Calculated properties

GGA-PBEsol gives Au substituting for Si at the Σ7 (321)[-111] symmetric tilt grain boundary in diamond-cubic Si (charge 0, one solute atom per 1.66 nm²) (remark: not checked against measurements) an E_seg,min (from a bulk Si substitutional site, negative if bound) of -0.95 eV.